Relaxed structures from a DFT study of these cases:
- the reaction Hf(OiPr)2* + F* + iPrOH(g) → Hf(OiPr)3* + HF(g) at a top Hf atom (originally bonded to 6 F; already out on the surface, 6.3 Å from its lattice site) on fluorinated monoclinic HfO2(-111), with 18.3 F per nm²
- the reaction Hf(OiPr)3* + F* → Hf vacancy + HfF(OiPr)3(g) at a top Hf atom (originally bonded to 6 F; already out on the surface, 6.3 Å from its lattice site) on fluorinated monoclinic HfO2(-111), with 18.3 F per nm²
- the reaction Hf* + 4 F* → Hf vacancy + HfF4(g) at a top Hf atom (originally bonded to 6 F; already out on the surface, 6.3 Å from its lattice site) on fluorinated monoclinic HfO2(-111), with 18.3 F per nm²
- the reaction Hf* + 4 F* + 3 iPrOH(g) → Hf vacancy + HfF(OiPr)3(g) + 3 HF(g) at a top Hf atom (originally bonded to 6 F; already out on the surface, 6.3 Å from its lattice site) on fluorinated monoclinic HfO2(-111), with 18.3 F per nm²
- a top Hf atom (originally bonded to 6 F; already out on the surface, 6.3 Å from its lattice site) carrying 2 OiPr (the surface has 2 F fewer) on fluorinated monoclinic HfO2(-111), with 18.3 F per nm²
- a top Hf atom (originally bonded to 6 F; already out on the surface, 6.3 Å from its lattice site) carrying 3 OiPr (the surface has 3 F fewer) on fluorinated monoclinic HfO2(-111), with 18.3 F per nm²

They can include metastable forms and reference structures, such as a clean host or a free molecule. Learned potentials proposed many of the starting structures, and made any amorphous part.

A slab (C9F45H21Hf36O51), relaxed in r2SCAN+rVV10 with the first 48 atoms held:
162
Lattice="11.8704 0 0 -4.9449 11.0328 0 0 0 30" pbc="T T F"
F 9.338 1.95 6.002
F 3.736 5.632 6
F -1.868 9.308 6
F 6.496 1.331 6.55
F 0.893 5.012 6.549
F 7.156 8.689 6.55
F 2.478 2.904 6.79
F 8.741 6.584 6.793
F 3.136 10.257 6.793
F -0.059 2.375 6.91
F 6.208 6.051 6.912
F 0.603 9.726 6.913
F 7.902 3.656 7.112
F 2.297 7.333 7.113
F -3.308 11.009 7.113
F 10.588 0.273 7.436
F 4.982 3.952 7.436
F -0.624 7.63 7.437
O 4.238 0.622 7.831
Hf 9.644 2.478 7.787
O -1.368 4.301 7.831
Hf 4.039 6.155 7.787
O 4.898 7.978 7.832
Hf -1.566 9.832 7.787
Hf 6.326 0.195 8.047
Hf 0.721 3.875 8.045
Hf 6.986 7.552 8.046
Hf 3.796 2.488 8.232
Hf -1.809 6.166 8.234
Hf 4.457 9.844 8.233
F 8.348 0.873 8.5
F 2.743 4.551 8.499
F -2.862 8.229 8.502
Hf 0.484 0.349 8.714
Hf 6.749 4.027 8.713
Hf 1.143 7.705 8.713
F 1.806 2.053 8.871
O 5.873 2.157 8.941
F 8.072 5.729 8.873
O 0.267 5.835 8.941
F 2.467 9.407 8.875
O 6.533 9.512 8.942
O -0.677 2.062 9.205
O 5.588 5.74 9.205
O -0.017 9.419 9.206
O 8.494 3.226 9.455
O 2.889 6.904 9.455
O -2.716 10.583 9.456
O 3.79 2.909 10.183
O -1.785 6.548 10.17
O 4.47 10.274 10.168
O 6.565 0.202 10.481
O 0.98 3.843 10.512
O 7.276 7.58 10.471
O 0.227 0.242 10.781
O 6.469 3.939 10.82
O 0.872 7.615 10.816
Hf 5.45 1.999 11.122
Hf -0.072 5.616 11.103
Hf 6.13 9.341 11.114
O 4.872 7.774 11.218
O 4.181 0.424 11.337
Hf -0.327 2.228 11.322
Hf 5.979 6 11.285
Hf 0.386 9.667 11.307
O 9.565 1.694 11.484
Hf 8.516 3.502 11.513
O -1.351 4.045 11.465
O 4.04 5.36 11.535
Hf 2.93 7.148 11.503
Hf -2.691 10.848 11.492
O -1.58 9.064 11.579
Hf 8.341 0.107 11.703
Hf -2.85 7.458 11.666
Hf 2.752 3.797 11.774
O 8.047 5.571 11.955
O 2.447 9.219 11.994
O 1.762 1.867 12.05
O 7.178 1.907 12.314
O 1.665 5.594 12.317
O -3.975 9.295 12.34
O -1.154 6.539 12.593
O 4.412 2.865 12.715
O 5.136 10.232 12.658
O -0.404 1.46 13.325
O 6.036 6.31 13.325
O 0.535 10.06 13.341
O 3.355 7.442 13.534
O 8.52 3.699 13.567
O 8.059 0.066 13.841
O -3.184 7.267 13.817
O -2.44 10.944 13.799
O 2.262 3.623 13.925
F 0.836 7.534 13.89
Hf 7.718 5.442 14.114
Hf 2.288 9.152 14.124
Hf 1.36 1.744 14.186
F 6.218 3.826 14.308
F 0.001 5.005 14.271
Hf 10.198 0.133 14.542
Hf 7.574 2.073 14.455
Hf -1.134 6.821 14.55
F 6.379 8.628 14.529
Hf -3.456 9.177 14.497
F 5.493 1.408 14.588
Hf 1.9 5.712 14.749
Hf 4.236 3.376 14.754
O 3.965 5.331 14.849
O -1.435 8.803 14.822
Hf -0.623 10.678 14.948
O 9.469 1.848 15.018
Hf 4.9 7.137 14.959
F 4.164 9.279 15.143
F -4.564 10.887 15.102
F 3.19 1.644 15.369
F -2.449 5.552 15.425
F 6.668 6.082 15.709
F 2.563 7.461 15.731
F 1.134 9.748 15.713
F 0.538 2.365 15.788
F 0.221 6.614 16.024
F 7.872 3.39 16.142
F 7.354 1.013 16.21
F 1.988 4.669 16.339
F -3.615 8.69 16.338
F 4.941 3.187 16.519
O 10.128 0.172 16.683
F 4.903 7.359 16.846
F -1.072 10.66 16.795
H 6.159 9.42 17.032
Hf 9.097 1.963 17.211
H -0.181 4.58 17.194
H 0.74 0.308 17.616
C 5.789 10.255 17.627
O 10.403 3.159 17.833
C -0.588 4.225 18.141
H 3.881 9.342 18.053
H -2.199 5.664 18.182
H 1.562 10.575 18.302
C 6.947 10.933 18.327
H 6.018 1.968 18.541
H 1.086 2.914 18.467
C 4.737 9.753 18.587
O 8.027 1.68 18.762
C -1.369 5.339 18.813
H 11.535 0.719 18.958
C 0.553 3.706 18.993
H -0.72 6.197 18.998
H -4.406 10.211 18.959
C 6.701 1.476 19.245
H 1.26 4.511 19.202
H 5.16 8.956 19.199
H 4.397 10.558 19.243
C 1.433 11.026 19.286
H 0.395 10.878 19.59
H -1.777 4.997 19.766
H 0.174 3.316 19.941
H 2.08 10.511 19.999
H 6.811 3.198 20.541
C 6.579 2.134 20.606
H 5.564 2.024 20.994
H 7.274 1.669 21.309

A slab (C9F45H21Hf36O51), relaxed in r2SCAN+rVV10 with the first 48 atoms held:
162
Lattice="11.8704 0 0 -4.9449 11.0328 0 0 0 30" pbc="T T F"
F 9.338 1.95 6.002
F 3.736 5.632 6
F -1.868 9.308 6
F 6.496 1.331 6.55
F 0.893 5.012 6.549
F 7.156 8.689 6.55
F 2.478 2.904 6.79
F 8.741 6.584 6.793
F 3.136 10.257 6.793
F -0.059 2.375 6.91
F 6.208 6.051 6.912
F 0.603 9.726 6.913
F 7.902 3.656 7.112
F 2.297 7.333 7.113
F -3.308 11.009 7.113
F 10.588 0.273 7.436
F 4.982 3.952 7.436
F -0.624 7.63 7.437
O 4.238 0.622 7.831
Hf 9.644 2.478 7.787
O -1.368 4.301 7.831
Hf 4.039 6.155 7.787
O 4.898 7.978 7.832
Hf -1.566 9.832 7.787
Hf 6.326 0.195 8.047
Hf 0.721 3.875 8.045
Hf 6.986 7.552 8.046
Hf 3.796 2.488 8.232
Hf -1.809 6.166 8.234
Hf 4.457 9.844 8.233
F 8.348 0.873 8.5
F 2.743 4.551 8.499
F -2.862 8.229 8.502
Hf 0.484 0.349 8.714
Hf 6.749 4.027 8.713
Hf 1.143 7.705 8.713
F 1.806 2.053 8.871
O 5.873 2.157 8.941
F 8.072 5.729 8.873
O 0.267 5.835 8.941
F 2.467 9.407 8.875
O 6.533 9.512 8.942
O -0.677 2.062 9.205
O 5.588 5.74 9.205
O -0.017 9.419 9.206
O 8.494 3.226 9.455
O 2.889 6.904 9.455
O -2.716 10.583 9.456
O 3.79 2.909 10.183
O -1.786 6.549 10.169
O 4.47 10.273 10.168
O 6.565 0.201 10.481
O 0.98 3.843 10.512
O 7.275 7.58 10.472
O 0.227 0.242 10.782
O 6.469 3.939 10.82
O 0.872 7.615 10.816
Hf 5.45 1.999 11.122
Hf -0.073 5.617 11.103
Hf 6.13 9.341 11.115
O 4.871 7.775 11.221
O 4.181 0.424 11.337
Hf -0.327 2.228 11.321
Hf 5.979 6 11.285
Hf 0.387 9.666 11.309
O 9.565 1.694 11.484
Hf 8.516 3.503 11.512
O -1.351 4.045 11.464
O 4.041 5.36 11.535
Hf 2.929 7.148 11.502
Hf -2.691 10.848 11.494
O -1.579 9.064 11.581
Hf 8.342 0.106 11.703
Hf -2.85 7.459 11.668
Hf 2.751 3.797 11.774
O 1.762 1.867 12.049
O 8.047 5.571 11.954
O 2.448 9.217 11.997
O 7.178 1.907 12.313
O 1.665 5.594 12.316
O -3.974 9.295 12.341
O -1.155 6.538 12.593
O 4.412 2.864 12.715
O 5.139 10.234 12.657
O -0.402 1.46 13.325
O 6.035 6.309 13.325
O 0.536 10.062 13.341
O 3.347 7.434 13.538
O 8.52 3.699 13.565
O 8.06 0.066 13.84
O -3.185 7.267 13.817
O -2.441 10.946 13.799
O 2.262 3.623 13.924
F 0.833 7.536 13.888
Hf 7.719 5.442 14.114
Hf 2.286 9.152 14.128
Hf 1.36 1.746 14.187
F 6.217 3.826 14.306
F 0.003 5.008 14.271
Hf 10.198 0.136 14.541
Hf 7.573 2.073 14.451
F 6.381 8.626 14.529
Hf -3.456 9.177 14.499
F 5.493 1.409 14.59
Hf -1.135 6.821 14.55
Hf 1.903 5.719 14.743
Hf 4.236 3.376 14.755
O -1.436 8.803 14.824
O 3.966 5.331 14.851
Hf -0.623 10.679 14.95
O 9.47 1.853 15.014
Hf 4.902 7.136 14.956
F 4.167 9.275 15.138
F -4.565 10.887 15.104
F 3.191 1.645 15.37
F -2.449 5.551 15.424
F 6.669 6.083 15.709
F 2.555 7.47 15.732
F 1.133 9.752 15.714
F 0.538 2.363 15.791
F 0.218 6.617 16.024
F 7.87 3.394 16.135
F 7.359 1.011 16.203
F 1.987 4.676 16.335
F -3.619 8.695 16.34
F 4.942 3.191 16.52
O 10.12 0.172 16.679
F 4.897 7.346 16.846
F -1.072 10.664 16.797
H 6.124 9.408 17.041
Hf 9.094 1.969 17.205
H -0.179 4.567 17.182
C 5.748 10.245 17.631
H 0.716 0.266 17.666
O 10.402 3.156 17.838
H 3.821 9.351 17.998
C -0.585 4.223 18.134
H 6.01 1.582 18.24
H -2.196 5.661 18.165
C 6.897 10.909 18.359
H 1.082 2.906 18.47
C 4.664 9.752 18.56
O 7.992 1.72 18.741
C -1.362 5.345 18.796
H 11.481 0.705 18.975
C 0.557 3.708 18.988
H -0.712 6.205 18.966
H -4.486 10.182 19.011
C 6.632 1.556 19.143
H 1.766 10.432 19.136
H 1.27 4.51 19.182
H 5.059 8.947 19.182
H 4.313 10.557 19.209
H 6.387 3.665 19.509
C 6.459 0.211 19.82
H -1.766 5.014 19.756
H 0.178 3.334 19.942
C 6.25 2.72 20.036
H 5.421 0.081 20.133
H 5.201 2.643 20.331
H 7.1 0.14 20.702
H 6.868 2.726 20.936

A slab (C9F45H21Hf36O51), relaxed in r2SCAN+rVV10 with the first 48 atoms held:
162
Lattice="11.8704 0 0 -4.9449 11.0328 0 0 0 30" pbc="T T F"
F 9.338 1.95 6.002
F 3.736 5.632 6
F -1.868 9.308 6
F 6.496 1.331 6.55
F 0.893 5.012 6.549
F 7.156 8.689 6.55
F 2.478 2.904 6.79
F 8.741 6.584 6.793
F 3.136 10.257 6.793
F -0.059 2.375 6.91
F 6.208 6.051 6.912
F 0.603 9.726 6.913
F 7.902 3.656 7.112
F 2.297 7.333 7.113
F -3.308 11.009 7.113
F 10.588 0.273 7.436
F 4.982 3.952 7.436
F -0.624 7.63 7.437
O 4.238 0.622 7.831
Hf 9.644 2.478 7.787
O -1.368 4.301 7.831
Hf 4.039 6.155 7.787
O 4.898 7.978 7.832
Hf -1.566 9.832 7.787
Hf 6.326 0.195 8.047
Hf 0.721 3.875 8.045
Hf 6.986 7.552 8.046
Hf 3.796 2.488 8.232
Hf -1.809 6.166 8.234
Hf 4.457 9.844 8.233
F 8.348 0.873 8.5
F 2.743 4.551 8.499
F -2.862 8.229 8.502
Hf 0.484 0.349 8.714
Hf 6.749 4.027 8.713
Hf 1.143 7.705 8.713
F 1.806 2.053 8.871
O 5.873 2.157 8.941
F 8.072 5.729 8.873
O 0.267 5.835 8.941
F 2.467 9.407 8.875
O 6.533 9.512 8.942
O -0.677 2.062 9.205
O 5.588 5.74 9.205
O -0.017 9.419 9.206
O 8.494 3.226 9.455
O 2.889 6.904 9.455
O -2.716 10.583 9.456
O 3.79 2.909 10.183
O -1.786 6.548 10.169
O 4.469 10.273 10.168
O 6.565 0.202 10.481
O 0.98 3.843 10.512
O 7.275 7.58 10.47
O 0.227 0.242 10.781
O 6.469 3.939 10.82
O 0.872 7.615 10.816
Hf 5.452 1.999 11.122
Hf -0.073 5.616 11.102
Hf 6.13 9.342 11.114
O 4.871 7.775 11.219
O 4.181 0.424 11.336
Hf -0.327 2.228 11.322
Hf 5.978 6 11.284
Hf 0.386 9.667 11.308
O 9.565 1.694 11.484
Hf 8.516 3.501 11.514
O -1.351 4.044 11.464
O 4.04 5.36 11.534
Hf 2.929 7.149 11.503
Hf -2.691 10.849 11.492
O -1.58 9.064 11.578
Hf 8.341 0.107 11.704
Hf -2.851 7.459 11.665
Hf 2.752 3.797 11.773
O 1.762 1.867 12.048
O 8.046 5.57 11.953
O 2.446 9.219 11.997
O 7.178 1.906 12.317
O 1.665 5.594 12.317
O -3.975 9.294 12.34
O -1.156 6.537 12.591
O 4.412 2.863 12.716
O 5.137 10.234 12.657
O -0.402 1.46 13.326
O 6.034 6.309 13.323
O 0.534 10.063 13.341
O 3.349 7.441 13.536
O 8.52 3.698 13.569
O 8.059 0.066 13.843
O -3.187 7.266 13.814
O -2.441 10.946 13.797
O 2.262 3.622 13.924
F 0.833 7.535 13.885
Hf 7.717 5.442 14.111
Hf 2.283 9.154 14.128
Hf 1.361 1.745 14.187
F 6.219 3.826 14.309
F 0.002 5.006 14.272
Hf 10.199 0.135 14.543
Hf 7.578 2.071 14.461
Hf -1.138 6.819 14.548
F 6.378 8.628 14.526
Hf -3.455 9.176 14.498
F 5.498 1.409 14.602
Hf 1.9 5.719 14.743
Hf 4.236 3.379 14.752
O 3.963 5.334 14.843
O -1.436 8.801 14.808
Hf -0.628 10.68 14.947
O 9.472 1.849 15.021
Hf 4.901 7.138 14.953
F 4.164 9.277 15.141
F -4.563 10.886 15.106
F 3.196 1.644 15.368
F -2.453 5.551 15.423
F 6.669 6.085 15.706
F 2.551 7.471 15.73
F 1.124 9.756 15.717
F 0.551 2.362 15.795
F 0.216 6.622 16.022
F 7.37 0.999 16.215
F 7.861 3.378 16.152
F 1.989 4.681 16.337
F -3.617 8.678 16.334
F 4.934 3.203 16.522
O 10.123 0.169 16.684
F 4.891 7.341 16.843
F -1.138 10.629 16.779
H 6.134 9.404 17.019
Hf 9.087 1.954 17.227
H -0.169 4.587 17.159
C 5.757 10.231 17.621
H 0.728 0.248 17.666
O 10.403 3.171 17.78
H 3.821 9.349 17.991
C -0.591 4.235 18.1
H -2.206 5.67 18.121
H 5.525 1.445 18.154
C 6.905 10.889 18.355
H 1.07 2.915 18.454
C 4.68 9.721 18.55
H 1.211 10.9 18.661
O 8.109 1.681 18.829
C -1.379 5.352 18.76
H -0.733 6.212 18.943
H 11.488 0.683 18.974
C 5.854 0.858 19.011
C 0.535 3.713 18.97
H -4.481 10.159 19.005
H 5.073 8.894 19.141
H 1.244 4.514 19.186
H 4.354 10.513 19.225
H 5.008 0.74 19.689
C 7.01 1.541 19.718
H -1.792 5.015 19.713
H 0.139 3.328 19.914
H 6.71 2.557 20.004
H 2.735 10.784 20.729
C 7.453 0.793 20.964
H 8.34 1.257 21.397
H 6.656 0.806 21.709

A slab (C9F45H21Hf36O51), relaxed in r2SCAN+rVV10 with the first 48 atoms held:
162
Lattice="11.8704 0 0 -4.9449 11.0328 0 0 0 30" pbc="T T F"
F 9.338 1.95 6.002
F 3.736 5.632 6
F -1.868 9.308 6
F 6.496 1.331 6.55
F 0.893 5.012 6.549
F 7.156 8.689 6.55
F 2.478 2.904 6.79
F 8.741 6.584 6.793
F 3.136 10.257 6.793
F -0.059 2.375 6.91
F 6.208 6.051 6.912
F 0.603 9.726 6.913
F 7.902 3.656 7.112
F 2.297 7.333 7.113
F -3.308 11.009 7.113
F 10.588 0.273 7.436
F 4.982 3.952 7.436
F -0.624 7.63 7.437
O 4.238 0.622 7.831
Hf 9.644 2.478 7.787
O -1.368 4.301 7.831
Hf 4.039 6.155 7.787
O 4.898 7.978 7.832
Hf -1.566 9.832 7.787
Hf 6.326 0.195 8.047
Hf 0.721 3.875 8.045
Hf 6.986 7.552 8.046
Hf 3.796 2.488 8.232
Hf -1.809 6.166 8.234
Hf 4.457 9.844 8.233
F 8.348 0.873 8.5
F 2.743 4.551 8.499
F -2.862 8.229 8.502
Hf 0.484 0.349 8.714
Hf 6.749 4.027 8.713
Hf 1.143 7.705 8.713
F 1.806 2.053 8.871
O 5.873 2.157 8.941
F 8.072 5.729 8.873
O 0.267 5.835 8.941
F 2.467 9.407 8.875
O 6.533 9.512 8.942
O -0.677 2.062 9.205
O 5.588 5.74 9.205
O -0.017 9.419 9.206
O 8.494 3.226 9.455
O 2.889 6.904 9.455
O -2.716 10.583 9.456
O 3.789 2.909 10.184
O -1.785 6.549 10.169
O 4.47 10.275 10.168
O 6.564 0.202 10.48
O 0.98 3.841 10.512
O 7.276 7.58 10.47
O 0.228 0.242 10.781
O 6.468 3.939 10.82
O 0.872 7.615 10.816
Hf 5.45 1.999 11.121
Hf -0.071 5.616 11.102
Hf 6.13 9.34 11.113
O 4.873 7.773 11.215
O 4.182 0.424 11.342
Hf -0.327 2.227 11.32
Hf 5.979 6 11.286
Hf 0.386 9.666 11.308
O 9.564 1.695 11.485
Hf 8.516 3.505 11.511
O -1.351 4.045 11.463
O 4.04 5.359 11.535
Hf 2.93 7.147 11.505
Hf -2.691 10.847 11.493
O -1.58 9.064 11.578
Hf 8.34 0.108 11.702
Hf -2.851 7.458 11.665
Hf 2.75 3.798 11.775
O 8.045 5.574 11.953
O 2.446 9.221 11.994
O 1.763 1.866 12.05
O 7.176 1.906 12.314
O 1.666 5.593 12.315
O -3.976 9.294 12.341
O -1.153 6.542 12.591
O 4.41 2.866 12.717
O 5.133 10.231 12.656
O -0.399 1.449 13.317
O 6.03 6.3 13.329
O 0.534 10.048 13.344
O 3.368 7.453 13.53
O 8.515 3.703 13.559
O 8.06 0.07 13.845
O -3.185 7.264 13.816
O -2.44 10.939 13.802
O 2.257 3.617 13.931
F 0.841 7.524 13.902
Hf 7.716 5.44 14.12
Hf 2.291 9.15 14.125
Hf 1.359 1.737 14.188
F 6.216 3.82 14.309
F -0.008 4.996 14.257
Hf 10.198 0.137 14.532
Hf 7.573 2.076 14.453
Hf -1.134 6.816 14.547
F 6.378 8.617 14.526
Hf -3.457 9.171 14.5
F 5.494 1.399 14.582
Hf 4.235 3.369 14.752
Hf 1.884 5.69 14.776
O -1.436 8.796 14.831
O 3.953 5.325 14.864
O 9.482 1.868 14.99
Hf 4.895 7.131 14.96
Hf -0.621 10.672 14.95
F -4.57 10.877 15.099
F 4.166 9.286 15.152
F 3.192 1.64 15.371
F -2.45 5.559 15.426
F 6.66 6.074 15.714
F 2.564 7.452 15.731
F 1.146 9.761 15.716
F 0.516 2.342 15.783
F 0.221 6.583 16.027
F 7.911 3.444 16.115
F 7.371 1.066 16.221
F -3.625 8.7 16.343
F 1.962 4.641 16.357
F 4.955 3.174 16.513
O 10.136 0.214 16.674
F 4.903 7.363 16.849
F -1.066 10.658 16.799
H 6.122 9.443 17.044
Hf 9.175 2.049 17.167
C 5.734 10.275 17.631
H 0.694 0.307 17.72
O -1.414 3.239 17.898
H 3.784 9.405 17.948
H -1.023 5.894 18.013
H 0.948 4.342 18.444
C 6.867 10.929 18.393
H 6.166 1.247 18.476
C 4.625 9.781 18.531
H 9.234 5.459 18.621
O 8.116 1.812 18.726
H 6.298 3.714 18.669
C -1.567 5.437 18.841
H 11.432 0.709 19.02
C -1.089 4.012 19.048
H -4.524 10.193 19.039
H 4.996 8.959 19.144
H 4.279 10.582 19.187
C 6.796 1.699 19.252
C 0.405 3.93 19.295
H 0.717 2.893 19.431
C 6.283 3.092 19.565
H -1.387 6.033 19.738
H 5.254 3.046 19.925
H 10.238 3.571 19.897
H 0.672 4.492 20.192
H 2.216 10.828 20.214
H 6.904 3.557 20.334
C 6.819 0.798 20.472
H 5.816 0.716 20.896
H 7.485 1.212 21.233

A slab (C9F45H21Hf36O51), relaxed in r2SCAN+rVV10 with the first 48 atoms held:
162
Lattice="11.8704 0 0 -4.9449 11.0328 0 0 0 30" pbc="T T F"
F 9.338 1.95 6.002
F 3.736 5.632 6
F -1.868 9.308 6
F 6.496 1.331 6.55
F 0.893 5.012 6.549
F 7.156 8.689 6.55
F 2.478 2.904 6.79
F 8.741 6.584 6.793
F 3.136 10.257 6.793
F -0.059 2.375 6.91
F 6.208 6.051 6.912
F 0.603 9.726 6.913
F 7.902 3.656 7.112
F 2.297 7.333 7.113
F -3.308 11.009 7.113
F 10.588 0.273 7.436
F 4.982 3.952 7.436
F -0.624 7.63 7.437
O 4.238 0.622 7.831
Hf 9.644 2.478 7.787
O -1.368 4.301 7.831
Hf 4.039 6.155 7.787
O 4.898 7.978 7.832
Hf -1.566 9.832 7.787
Hf 6.326 0.195 8.047
Hf 0.721 3.875 8.045
Hf 6.986 7.552 8.046
Hf 3.796 2.488 8.232
Hf -1.809 6.166 8.234
Hf 4.457 9.844 8.233
F 8.348 0.873 8.5
F 2.743 4.551 8.499
F -2.862 8.229 8.502
Hf 0.484 0.349 8.714
Hf 6.749 4.027 8.713
Hf 1.143 7.705 8.713
F 1.806 2.053 8.871
O 5.873 2.157 8.941
F 8.072 5.729 8.873
O 0.267 5.835 8.941
F 2.467 9.407 8.875
O 6.533 9.512 8.942
O -0.677 2.062 9.205
O 5.588 5.74 9.205
O -0.017 9.419 9.206
O 8.494 3.226 9.455
O 2.889 6.904 9.455
O -2.716 10.583 9.456
O 3.802 2.914 10.179
O -1.796 6.581 10.186
O 4.482 10.294 10.164
O 6.605 0.189 10.481
O 1.012 3.884 10.527
O 7.27 7.555 10.509
O 0.212 0.262 10.809
O 6.48 3.947 10.814
O 0.882 7.618 10.82
Hf 5.486 1.984 11.109
Hf -0.131 5.662 11.126
Hf 6.169 9.33 11.095
O 4.199 0.42 11.226
O 4.86 7.783 11.227
Hf -0.264 2.311 11.258
O -1.387 4.077 11.268
Hf 5.978 5.992 11.297
Hf 0.364 9.683 11.304
Hf 8.54 3.495 11.522
Hf 2.939 7.167 11.463
Hf -2.676 10.855 11.515
O 9.672 1.689 11.618
O 4.015 5.37 11.565
O -1.566 9.037 11.563
Hf 8.368 0.122 11.709
Hf 2.792 3.742 11.787
Hf -2.827 7.46 11.774
O 8.016 5.539 12.012
O 2.437 9.216 12.013
O 1.744 1.85 12.055
O 7.241 1.9 12.275
O 1.638 5.615 12.348
O -3.965 9.272 12.321
O 5.074 10.165 12.631
O 4.48 2.83 12.679
O -1.162 6.467 12.701
F -0.179 2.678 13.331
O 5.965 6.319 13.348
O 0.453 10.062 13.352
O 8.73 3.655 13.601
O 3.243 7.338 13.597
O -2.299 10.969 13.576
O 8.044 0.031 13.923
O 2.416 3.698 13.933
O -3.239 7.342 13.901
Hf 7.695 5.38 14.105
F 0.744 7.527 14.096
Hf 2.128 9.167 14.086
O 0.15 0.106 14.202
Hf 1.436 1.675 14.26
Hf 2.064 5.708 14.406
F 6.198 8.718 14.419
Hf 7.701 2.115 14.462
O 6.451 3.785 14.487
Hf -3.541 9.396 14.502
Hf 5.18 10.71 14.589
F 5.683 1.332 14.656
Hf 4.522 3.372 14.767
F 0.16 5.225 14.828
Hf -1.256 6.894 14.777
F 9.764 1.62 14.855
O -1.552 8.881 14.935
Hf 4.906 7.064 15.001
O 4.001 5.291 15.069
Hf -0.708 10.712 15.094
F 3.35 1.691 15.153
F 3.918 9.097 15.227
F 9.302 5.462 15.443
F 6.658 6.155 15.72
F 1.124 9.716 15.723
F 0.809 2.447 15.873
F 2.426 7.046 15.892
F -2.864 10.855 15.863
F 7.781 8.661 16.293
F 7.699 2.032 16.355
F -0.552 6.99 16.547
F 5.728 10.385 16.483
F 4.767 3.148 16.636
F 5.16 7.728 16.836
F 4.437 0.071 16.932
H 3.152 10.591 17.537
H 8.623 6.449 17.697
H 2.064 1.566 17.878
Hf 6.522 9.059 18.144
H 6.705 4.933 18.179
H 2.564 9.033 18.167
C 2.774 10.072 18.425
C 8.203 6.4 18.713
O -4.109 10.399 18.663
H 1.839 10.558 18.711
H 8.229 4.237 18.754
O 7.247 7.433 18.839
H -2.077 10.448 18.805
C 7.52 5.056 18.895
H 9.556 1.031 18.954
C 2.076 1.396 18.953
O 4.95 9.412 19.168
C -2.945 10.945 19.257
H 2.996 1.822 19.357
H 1.221 1.914 19.396
H -2.067 7.593 19.531
C 3.808 10.153 19.537
H -1.779 5.849 19.603
C -2.54 6.625 19.705
C 9.144 0.555 19.848
H 7.101 4.984 19.901
H 8.276 1.131 20.173
H 3.395 9.686 20.441
H 9.9 0.584 20.633
H -2.931 6.603 20.725
C -2.97 10.661 20.749
H -3.051 9.589 20.934
H 1.117 0.124 21.208
H -2.06 11.029 21.226
